DFT results

Compound	Symmetry	System	Theory	Remark	Result
Ru5Rh2Al7	P2/m	substitutional copper on the ruthenium site (CuRu) (site 2 of 3), substitution level 1/10	DFT (r2SCAN)	-	DOS near EF (about ±0.4 eV) 0.476 states/eV per atom
Ca8MgZn5	Amm2	-	DFT (r2SCAN)	-	average nearest-neighbor distance around Zn (CN = 12) 3.255 Å
SrCa3Pd2Ni2As8	Cm	-	DFT (r2SCAN)	-	average volume per atom 20.2 Å3/atom
Pb2CdSTe2	P-3m1	(11-20) face, 13.0 Å slab	optB86b-vdW	doubtful: the cells may differ in a second way, such as a distortion that only some of them made, so their differences needn't come from the stated change	EA 4.10 eV
La4AuAg2Ga	R-3m	(10-10) surface, 6.1 Å film	hybrid DFT (HSE06)	doubtful: it includes the strain energy of another functional's geometry	surface formation energy 0.86 J/m^2
SrCaGeO4	Cmcm	-	MACE-MPA-0 (machine-learned potential)	-	average volume per atom 12.8 Å3/atom
CsFeMo2O8	P-3	neutral native cesium interstitial (Cs(i)), 36-atom simulation cell, with respect to the elemental phases	MS0	not the ground state; doubtful: it includes the strain energy of another functional's geometry	ΔEf -1.29 eV
YRuSi	P4/nmm	-	SCAN+rVV10	-	DOS near EF (about ±0.4 eV) 0.581 states/eV per atom
Si2CSn	Fmm2	(100) face, 9.2 Å slab	HISS	doubtful: it includes the strain energy of another functional's geometry	surface formation energy 1.15 J/m^2
CuSn2GaO4	C2/m	(100) surface, 16.9 Å film	DFT (LDA)	-	ionization potential (IP) 4.80 eV
MnAu2Al	P4/mmm	neutral manganese vacancy (VMn), supercell of 32 atoms	DFT (r2SCAN)	not the ground state	DOS near EF (about ±0.4 eV) 0.387 states/eV per atom; spin polarization near the Fermi level -25.06 %; total magnetic moment per cell 29.86 Bohr magnetons; largest local magnetic moment (spin contribution) 4.307 Bohr magnetons
Ru2NiAl3	P4/mmm	(101) face, 8.4 Å slab	DFT (r2SCAN)	-	average nearest-neighbor distance ⟨dNN⟩ 2.475 Å; extent of the slab's atomic coordinates along the surface normal 7.235 Å; shortest interatomic distance 2.396 Å
Cs2LiMnH6	P-3	neutral native manganese interstitial (Mn(i)), supercell of 30 atoms	DFT (r2SCAN)	-	max. displacement of host atoms 1.271 Å
CoAgCu3	I4mm	neutral Ag-on-Co antisite, 25-atom cell, from the pure elements	DFT (r2SCAN)	doubtful: the cells may be in different spin or electronic states, so their differences needn't come from the stated change	ΔEf 0.16 eV
SrIrIn2Ga2	Pmma	-	DFT (PBEsol)	-	bulk modulus B 75 GPa
Pt4AgCu5	P4/mmm	(101) face, 10.8 Å slab	optPBE-vdW	-	DOS near EF (about ±0.2 eV) 0.716 states/eV per atom